Calculated properties

When the gas-phase reaction TiCl3I → TiCl2I + Cl is calculated with PBE0-D3(BJ), the Ti-Cl distance to the leaving ligand in the reactant is 2.163 Å, the total Wiberg-Mayer bond order to the leaving ligand is 1.08, the relaxed force constant of the bond that breaks is 266 N/m, the Bader charge on the leaving ligand in the reactant is -0.52 e and the electronic dissociation energy to unrelaxed fragments is 404 kJ/mol. When a substitutional C impurity at a lattice site 2.2 Å beneath the (111) surface of Ir (C shifts off the site during geometry optimization) is calculated with rev-vdW-DF2, the height of C above the clean surface's top atoms is -0.98 Å, the displacement of C from the lattice site is 1.98 Å, the distance from C to the nearest Ir is 1.99 Å, the Bader charge of C is -0.48 e and the largest displacement of a host atom is 0.17 Å. We ran ωB97X-D3(BJ) on gaseous ZnEt2(PMe3)⁻ (doublet, in loosely held pieces, anion of: diethyl(trimethylphosphine)zinc) (remark: the ion is at best metastable) and found that its Hirshfeld charge on the Zn atom is 0.01 e and its Hirshfeld spin population on the Zn atom is 0.63. When Ag impurity at the bcc-Mo Σ19(116)[1-10] STGB (replacing Mo at the most open boundary site, coverage of one solute atom per 0.61 nm²) is calculated with r2SCAN (remark: this method missed its lab check), the segregation energy from a substitutional site in bulk Mo (negative if bound) is -1.33 eV.